| Formula | Symmetry | System | Theory | Remark | Result |
|---|---|---|---|---|---|
| ordered Hf0.5Zr0.5O2 | P-1 | Mg substituting for Hf, atomically ordered alloy | r2SCAN with HSE06 band edges | a further charge may be stable | highest stable charge q 0.00 e; minimum stable charge state -2 e |
| zinc-blende BP | - | Zn substituting for B | HSE06 hybrid DFT | a further charge may be stable; not checked against measurements | highest stable charge q 0.00 e; minimum stable charge state -1 e |
| A-type La2O3 | - | B substituting for O, lattice site of multiplicity 1 and Wyckoff letter a, bonded to 6 La and 6 O, bond lengths averaging 2.94 Å | r2SCAN with HSE06 band edges | a further charge may be stable | highest stable charge q 5 e; minimum stable charge state -3 e |
| AlSb | F-43m | Sn substituting for Sb | DD-RSH-CAM | a lower state may be missing; a further charge may be stable; this method missed its lab check | highest stable charge q 0.00 e; minimum stable charge state -1 e |
| diamond cubic Si | - | vanadium interstitial defect | DD-RSH-CAM | a lower state may be missing; a further charge may be stable; this method missed its lab check | highest stable charge q 2 e; minimum stable charge state 0.00 e |
| 3C-SiC | F-43m | interstitial Mo | r2SCAN with HSE06 band edges | a lower state may be missing; a further charge may be stable; a charge may not be stable | highest stable charge q 4 e |
| wurtzite GaN | - | Fe interstitial defect | DD-RSH-CAM | a lower state may be missing; a further charge may be stable; this method missed its lab check | highest stable charge q 3 e; minimum stable charge state 0.00 e |
| CuAu-ordered Ga0.5Al0.5As | - | Sn substituting for As, atomically ordered alloy | r2SCAN with HSE06 band edges | a further charge may be stable; this method missed its lab check | highest stable charge q 0.00 e; minimum stable charge state -1 e |